Computed values

Crystal, Symmetry, Case, Functional, Remark, Result, measured
MoW2Ta2S10, -, "neutral V(S) (next to 1 Ta and 2 W) in a sheet, 30-atom cell", GGA-PBEsol, -, calculated largest gap near EF 0.850 eV; calculated E_gap (HOMO-LUMO) 0.093 eV, -
CaLi2Br4 (1 1 0) surface, "C2/m, no. 12", 16.2 Å film, r²SCAN+D3(BJ), -, surface energy per unit area 0.34 J/m^2, -
La5Cu2Bi, I4/mcm, "Ca substituting for La (12-fold site), 1 in 20", r²SCAN, "doubtful: the cells may differ in a second way, such as a distortion that only some of them made, so their differences needn't come from the stated change", substitution energy E_sub -0.01 eV, -
Rb2SrZn2SeS3, Cm, -, WC, doubtful: it includes the strain energy of another functional's geometry, formation energy referenced to the C2/m phases of Rb2SrZn2S4 and Rb2SrZn2Se4 -2.585 meV/atom, -
CuAsO4, "I-4, no. 82", "neutral Cu(As), 24-atom cell, from the pure elements", r²SCAN, -, formation energy E_f 5.79 eV, -
TlKS (1 0 0) surface, "P21/m, no. 11", 11.1 Å film, vdW-DF3-opt1, -, ionization potential 3.60 eV, -
Ti5SeS3, "Cm, no. 8", -, GGA-PBEsol, -, density of states within about 0.4 eV of the Fermi energy 0.725 states/eV per atom; formation energy referenced to the I4/m phases of Ti5Se4 and Ti5S4 1.717 meV/atom, -
Cu4Co (0001) surface, "R-3m, no. 166", 10.3 Å film, PBEsol+DMFT, -, maximum PM-phase persistent d-shell moment 1.012 Bohr magnetons; largest instantaneous d-shell magnetic moment 1.649 Bohr magnetons; quasiparticle mass enhancement 2.722, -
Nb5Ni, -, "(010) film, about 13 Å thick ({110} on the underlying cubic axes), with Ti for the outermost Nb", r²SCAN, -, electron work function 4.47 eV, -
Cu2HgSnSe2Te2, Fmm2, "neutral Se-on-Te antisite, 32-atom cell, from the pure elements", r²SCAN, -, formation energy E_f -0.29 eV, -
Sn2Se3Te, Pm, "Al substituting for Sn (next to 5 Se and 1 Te), 1 in 8", r²SCAN+rVV10, -, substitution energy E_sub -0.64 eV, -
TaSi2, "P3112, no. 151", "Al(Ta), 1 in 9", r²SCAN, -, unit cell dimension a 4.759 Å; c lattice constant 6.589 Å; mean dopant–neighbour distance over the 10 closest atoms 2.709 Å; relative change in volume per atom -0.116 %, -
Rh7Pt5, C2/m, "Au substituting for Pt (next to 3 Pt and 9 Rh), 10% Au", HSE, -, density of states within about 0.4 eV of the Fermi energy 1.076 states/eV per atom, -
Co3U2Si (10-10) surface, "P63/mmc, no. 194", 4.4 Å film, GGA-PBEsol, doubtful, density of states within about 0.2 eV of the Fermi energy 1.823 states/eV per atom; spin polarization near the Fermi level 43.38 %; largest local spin magnetic moment μ_spin 1.680 Bohr magnetons, -
Cs2GeCl3Br, Fmm2, -, WC, -, calculated energy band gap 1.62 eV, -
Ca4Mg6ZnIn3, P1, -, PET-MAD-S 1.6 (machine-learned potential), -, B0 35 GPa, -
Ga5AlAsSb5, Pm, "Sn substituting for Ga (site 5 of 5), 1 in 20", r²SCAN, -, unit cell dimension a 7.469 Å; b-axis lattice constant 4.315 Å; c lattice constant 10.54 Å; mean dopant–neighbour distance over the 4 closest atoms 2.785 Å; relative change in volume per atom 1.510 %, -
Bi2S3O12, C2/c, "Zn substituting for Bi, 1 in 4", r²SCAN, -, total spin magnetic moment of the cell 1 Bohr magnetons; largest local spin magnetic moment μ_spin 0.334 Bohr magnetons, -
RhLaGe2, "Cmcm, no. 63", -, r²SCAN, -, unit cell dimension a 4.400 Å; b-axis lattice constant 17.28 Å; c lattice constant 4.351 Å; mass density 7.769 g/cc; mean nearest-neighbor separation 2.646 Å; separation of the closest pair of atoms 2.413 Å, -
ZnO (1 1 0) surface, "I4cm, no. 108", 9.0 Å film, HSE, -, calculated energy band gap 2.98 eV, "bulk ZnO (hexagonal, P63mc): band gap = 3.3 eV"
W6V2CN7, "P3m1, no. 156", "P(N) (site 7 of 7), 4.76% P", r²SCAN+SOC, -, density of states within about 0.4 eV of the Fermi energy 0.428 states/eV per atom, -
Au3ScO6, "P-1, no. 2", "Pt(Au) (site 1 of 3), 1 in 9", GGA-PBEsol, -, total spin magnetic moment of the cell 1 Bohr magnetons; largest local spin magnetic moment μ_spin 0.339 Bohr magnetons, -
Mg2Sc3Ni3, P63/mcm, "neutral Sc-on-Mg antisite, 32-atom cell, from the pure elements", r²SCAN+rVV10, -, formation energy E_f -0.21 eV, -
LaPdHg, P31m, "Co substituting for Pd (next to 6 Hg and 3 La), 1 in 9", GGA-PBEsol, -, density of states within about 0.4 eV of the Fermi energy 0.716 states/eV per atom; spin polarization near the Fermi level -3.26 %; total spin magnetic moment of the cell 0.334 Bohr magnetons; largest local spin magnetic moment μ_spin 0.393 Bohr magnetons, -
ordered Hg0.625Zn0.375Te, "P1, no. 1", "Cd(Zn) (site 2 of 3), 1 in 6", HSE, doubtful: it includes the strain energy of another functional's geometry, substitution energy E_sub 0.00 eV, -
Cu3P2O8, "R3, no. 146", "Si(P) (site 2 of 2), 1 in 4", HSE, not the ground state; doubtful: it includes the strain energy of another functional's geometry, substitution energy E_sub 2.17 eV, -
full-Heusler SnPd2Hf (1 1 0) surface, -, 6.9 Å film, HISS, -, electron work function 4.38 eV, -
Ni3MnCa2As4, "C222, no. 21", "Bi(As) (site 1 of 3), 1 in 12", r²SCAN, -, density of states within about 0.4 eV of the Fermi energy 0.412 states/eV per atom; spin polarization near the Fermi level 14.65 %; total spin magnetic moment of the cell 11.13 Bohr magnetons; largest local spin magnetic moment μ_spin 3.726 Bohr magnetons, -
PtCaSi (0 0 1) surface, "P213, no. 198", 12.6 Å film, HSEsol, doubtful: it includes the strain energy of another functional's geometry, surface energy per unit area 1.46 J/m^2, -
SiSSe, "P-1, no. 2", "As(S), 1 in 12", DFT-LDA, doubtful: it includes the strain energy of another functional's geometry, substitution energy E_sub 2.22 eV, -
NaK2I3 (1 0 0) surface, "Immm, no. 71", 7.2 Å film, PBEsol+D3(BJ), -, ionization potential 5.17 eV, -
MgTi2Ir2, P4/mbm, "(100) surface, 11.1 Å film", MACE-MPA-0 (machine-learned potential), -, surface energy per unit area 1.96 J/m^2, -